According to r2SCAN+rVV10, Sc₅SbS₄ in Immm has a density of 4.14 g/cm³, an energy above competing phases of 79 meV/atom, a cohesive energy of 5.50 eV/atom and a states at Fermi level of 0.49 per eV per atom.